Ag4TiSe4 (I-42m); r²SCAN+rVV10; electron density of states mass: 1.9 m_e; effective density of conduction states at 300 K: 6.4e+19 per cm³; distance to the next conduction band: 0.27 eV; hole mass: 1.4 m_e; hole density of states mass: 3.7 m_e; effective density of valence states at 300 K: 1.8e+20 per cm³
monoclinic Co3OF5 (Cm); r²SCAN+U; electron density of states mass: 15 m_e; effective density of conduction states at 300 K: 1.4e+21 per cm³; distance to the next conduction band of its spin: 0.17 eV; distance to the conduction bottom of the other spin: 2.19 eV; hole mass: 18 m_e; hole density of states mass: 10 m_e